{"compound": "SrAgIn3", "space_group": "Cmcm", "method": "r2SCAN", "colour parameter L*": 80, "CIELAB red-green coordinate a*": 4, "b*": -3, "C*": 5}
{"compound": "Ge2LaNb2", "space_group": "I4/mmm", "method": "r2SCAN", "colour parameter L*": 78, "CIELAB red-green coordinate a*": 0.00, "b*": 3, "C*": 3}
{"compound": "Mg2AgGa3", "space_group": "Fmmm", "method": "r2SCAN", "colour parameter L*": 90, "CIELAB red-green coordinate a*": 3, "b*": 2, "C*": 4}
{"compound": "Ag7Cr", "space_group": "Fm-3m", "method": "r2SCAN", "colour parameter L*": 90, "CIELAB red-green coordinate a*": 0.00, "b*": 2, "C*": 2}
{"compound": "Ba2GaSb2", "space_group": "Ibam", "method": "r2SCAN+rVV10", "colour parameter L*": 67, "CIELAB red-green coordinate a*": -1, "b*": -1, "C*": 2}
{"compound": "Mg3Pt2Y4", "space_group": "P2/m", "method": "r2SCAN", "colour parameter L*": 77, "CIELAB red-green coordinate a*": 0.00, "b*": 4, "C*": 4}
{"compound": "GaIn4RhSc", "space_group": "P4/mmm", "method": "r2SCAN", "colour parameter L*": 81, "CIELAB red-green coordinate a*": 3, "b*": 0.00, "C*": 3}
{"compound": "MgPd", "space_group": "P4/mmm", "method": "r2SCAN", "colour parameter L*": 84, "CIELAB red-green coordinate a*": 1, "b*": 10, "C*": 10}
{"compound": "Ni9Ta2Zn", "space_group": "P4/mmm", "method": "r2SCAN", "colour parameter L*": 83, "CIELAB red-green coordinate a*": 0.00, "b*": 0.00, "C*": 0.00}
{"compound": "Ca2Sr", "space_group": "I4/mmm", "method": "r2SCAN", "colour parameter L*": 90, "CIELAB red-green coordinate a*": -3, "b*": 8, "C*": 9}
{"compound": "In3Pd4Sr2", "space_group": "Cmce", "method": "r2SCAN", "colour parameter L*": 81, "CIELAB red-green coordinate a*": 3, "b*": 8, "C*": 8}
{"compound": "Co2CuS4", "space_group": "Fd-3m", "method": "r2SCAN", "colour parameter L*": 74, "CIELAB red-green coordinate a*": -4, "b*": 5, "C*": 7}
{"compound": "NiSi2Y2Zn", "space_group": "Pmm2", "method": "r2SCAN", "colour parameter L*": 72, "CIELAB red-green coordinate a*": 12, "b*": 24, "C*": 27}
{"compound": "AuPd3Sn", "space_group": "Cmcm", "method": "r2SCAN", "colour parameter L*": 80, "CIELAB red-green coordinate a*": 1, "b*": 6, "C*": 6}
{"compound": "CoGe4Pd", "space_group": "R-3m", "method": "r2SCAN", "colour parameter L*": 76, "CIELAB red-green coordinate a*": 5, "b*": -1, "C*": 5}
{"compound": "Ga3TaZn3", "space_group": "R-3m", "method": "r2SCAN", "colour parameter L*": 73, "CIELAB red-green coordinate a*": -2, "b*": -5, "C*": 6}